transition-state theory on optB88-vdW//r2SCAN+rVV10 run on bare Ru(0001), reaction [C7H5O]* + Hf(NMe2)4 → NMe2* + [C7H5O]Hf(NMe2)3* (Hf(NMe2)4 = tetrakis(dimethylamido)hafnium) at a full inhibitor layer of benzaldehyde (bound by benzaldehyde → C7H5O* + ½ H2; 2.5 per nm²), less one molecule per cell,, 1.57 nm² cell, gas at 10 Pa (remark: not checked against measurements; from a constrained structure, not a true saddle; the product can fall back, so it assumes a further step that takes 1 s; the true top may be higher; with estimated vibrations) finished: log10 of the net rate per site in s⁻¹ at 150 °C, ignoring competing reactions = 3.2, log10 of the net rate per site in s⁻¹ at 250 °C, ignoring competing reactions = -1.2, log10 of the net rate per site in s⁻¹ at 350 °C, ignoring competing reactions = -4.2
ωB97M-V//ωB97X-D3(BJ) run on gaseous MoCl5(AsH3)⁻, anion of: (arsine)pentachloromolybdenum finished: ground-state multiplicity = 3
DD-PBE0 run on an O vacancy in amorphous In-Ga-Zn oxide (In:Ga:Zn = 1:1:2), 162-atom sample no. 6 (remark: a learned potential made the glass; not checked against measurements) finished: E_CBM − ε(+2/0), each charge state in its own ground-state site = 0.39 eV
hybrid DFT (HSE06) run on sinoite (disilicon dinitride oxide), Al–H defect pair (Al_Si–H_i), charge +1, spin 1/2, about C1 symmetry, nucleus: H with 1 N at 1.03 Å, part of the defect, 3.11 Å from the atom with the most spin finished: isotropic component of the ¹H hyperfine tensor = -0.33 MHz, axial component b of the ¹H hyperfine tensor (with A∥ = a + 2b) = 1.80 MHz, N↑ − N↓ in the atom's Voronoi cell = 0.000 electrons
hybrid DFT (HSE06) run on 3C-silicon carbide in F-43m, K atom occupying a C lattice site (remark: a less sure level) finished: zero-phonon line (ZPL) for hole capture at q = +2 = 1.33 eV, Franck–Condon shift for hole capture at charge +2 = 0.21 eV, ⟨ħω⟩ (h⁺ capture, initial q = +2) = 79 meV, lower bound on the Huang–Rhys factor S for hole capture in charge state +2 = 2.6, classical barrier for nonradiative hole capture in charge state +2 = 1.53 eV, photoluminescence peak energy for radiative recombination of a valence-band hole with the defect in charge state +2 = 1.12 eV
DD-PBE0 on HSE06 geometries run on monoclinic HfO2 in P21/c, interstitial Co, charge +3, spin 1, about Ci symmetry, nucleus: Hf with 7 O at 2.03 to 2.24 Å, 3.0 Å from the atom with the most spin, mean of 2 alike finished: N↑ − N↓ in the atom's Voronoi cell = 0.001 electrons
DFT (LDA) run on TiO2:In,Li (rutile, 2 In_Ti + 2 Li_i in 8 f.u.), lowest-energy configuration found, relaxed to zero stress, space group C2, parent rutile axes with a ≤ b (remark: the same calculation in r2SCAN+rVV10 missed its lab check; the cell is polar, so this may be a frozen ferroelectric's response; undoped rutile TiO2 comes out much too soft) finished: soft-mode wavenumber along a = 198 cm^-1, frequency of the soft mode polarized along b = 198 cm^-1, ω_soft (E ∥ c) = 69 cm^-1, fractional soft-mode contribution to ε_ion along a = 0.13, fraction of the b-axis ionic permittivity due to the soft mode = 0.26, fraction of the c-axis ionic permittivity due to the soft mode = 0.13
ωB97M-V/C-PCM//B3LYP-D4 run on Ge–Ge bond-breaking reaction of F⁻ with Ge(GeH3)(SiH3)(OH)-GeH3, a cluster model for SiGe, in water, direct reaction in 1 M etchant without forming an adduct, 3 extra explicit solvent waters (remark: this method missed its lab check; the change with temperature is unreliable; ωB97M-V's barriers for Ge and SiGe are far above those from measured etch rates) finished: log10 of the reaction rate per bond in 1/s from the Eyring equation at 80 °C with 1 M etchant = -6.9